First-principles data

reaction AlCpI2* → AlI2* + (Cp)* on Al-terminated γ-TiAl(110) by rev-vdW-DF2 (remark: this method puts whole depositions too far uphill) → ΔE<sub>rxn</sub> (species adsorbed separately) -0.25 eV
the gas-phase dissociative electron attachment e⁻ + RuH(CO)2 → Ru(CO)2⁻ + H by CCSD(T)//ωB97X-D3(BJ) (remark: not checked against measurements) → thermochemical onset at 0 K 1.22 eV
NH<sub>3</sub> on O-precovered Ru(0001) (5.9 O/nm²), 1.02 nm² cell by RPBE//rev-vdW-DF2 (remark: the same calculation in rev-vdW-DF2 missed its lab check on clean surfaces) → adsorption energy (negative values indicate binding) -0.93 eV, E<sub>ads</sub> − E<sub>ads</sub>(clean surface), positive if weaker -0.29 eV
Ti(HN(CH3)2)(N(CH3)2)(NH) adsorbed on N/Ti-terminated TiN(100) by RPBE//rev-vdW-DF2 (remark: the same calculation in rev-vdW-DF2 missed its lab check) → reaction energy to form it from solid titanium and gaseous CH<sub>4</sub>, NH<sub>3</sub> and H<sub>2</sub> 3.90 eV
beta-Ga<sub>2</sub>O<sub>3</sub> [C2/m], Au<sub>Ga</sub>, octahedral Ga site, charge +2, no free-carrier scattering, 1e20 defects/cm³, averaged over directions by r2SCAN + T-matrix and Boltzmann transport (remark: this method missed its lab check on dopants that give free carriers; the defect's scattering is probably a little low; probably a little high, from the phonon mesh) → suppression of the phonon thermal conductivity at 300 K 16 %, excess thermal resistivity at 300 K 11 m K/kW
methylated amorphous SiO2 (a model of SiOCH), with 2.8 Si-CH3 and 1.4 OH per nm², reaction O-H* + butanal → O-(butanal·H)*, 1.45 nm² cell by ωB97M-V//r2SCAN+rVV10 (remark: r2SCAN+rVV10 missed its lab check on barriers; one patch of a glass that a learned potential made; the slab may have a lower form) → reaction barrier from the adsorbed state 1.83 eV, E<sub>TS</sub> relative to the separated reactants 0.96 eV
amorphous InGaZnO4 of low density (4.75 g/cm³), O atom (bonded to 2 In and 2 Zn; 3.20 Å from the defect) at interstitial H (charge -1; as a hydroxyl; nearest metals Zn at 2.5 Å, In at 2.6 Å, Zn at 2.6 Å, In at 3.0 Å and Zn at 3.0 Å) by HSE06 on r2SCAN geometries (remark: such values missed their lab check; a learned potential made the glass; it may ionize in a larger cell; metals trap two of the electrons, and in HSE06 such forms are almost never as stable as charge +1) → ¹⁷O QCC (C_Q) 3.04 MHz
H–Si(100)(2×1) with one Si–H bond per dimer atom, Mo atom (in ClMoO2; bonded to 2 O and Cl, and to Si of the surface) of the adsorbed product of the step Si-H* + MoO2Cl2 → Si-MoO2Cl* + HCl, coverage 0.85 per nm² by r2SCAN+rVV10 (remark: the product may have lower forms) → shortest Mo–O bond 1.68 angstrom, longest Mo–O bond length 1.69 angstrom, bond length d(Mo-Cl) 2.26 angstrom, adsorbate–surface Mo–Si bond length 2.55 angstrom, Δz above the uppermost heavy atom of the adsorbate-free surface 2.1 angstrom